Simulation summary

At the r²SCAN level, an N vacancy with added 2 H near the interface of Si3N4 on Si(001) (3.7 Å into the amorphous Si3N4 from interface 1) (remark: one site in one model; the passivant doesn't stay bonded at the defect; not checked against measurements) shows an energy required to remove 2 H as free atoms, with the charge staying at +1 of 5.38 eV, an energy released on binding 2 free H atoms, EF = E_VBM of Si of 5.38 eV and a dissociation energy into 2 free H atoms, Fermi level at midgap of Si of 5.16 eV.
At the B3LYP-D4/C-PCM level, the reaction intermediate for cleavage of the Zn–Se bond in Zn(OH)(H₂O)₂-SeH (ZnSe cluster model) by HF in aqueous solution (3 further explicit waters, etchant at 1 mol/L, a path on which the metal first binds the new group; at this point: with the bond whole and a new group other than water on the metal) shows a r(Zn–Se_leaving) of 2.383 angstrom, a new-bond length d(Zn–F) of 1.958 angstrom and a new bond–leaving group bond angle of 120 °.